Calculated properties

r2SCAN with semicore states predicts that an O atom (bonded to 1 In, 1 Ga and 1 Zn at 1.82 to 2.03 Å) in InGaZnO4 quenched into the amorphous state at 3 K ps⁻¹ (sample 2, generated by quenching, no defect introduced) (remark: such values missed their lab check; a learned potential made the glass) has a NQCC C_Q for ¹⁷O of 5.41 MHz.